{"compound": "Hf₅TiC₆", "space_group": "P-3m1", "method": "DFT (r2SCAN)", "G [GPa]": 191, "elastic modulus [GPa]": 455}
{"compound": "Mg6VMn3Fe5H30", "space_group": "P1", "method": "DFT (r2SCAN)", "E_hull (compound itself excluded from the hull) [meV per atom]": 24}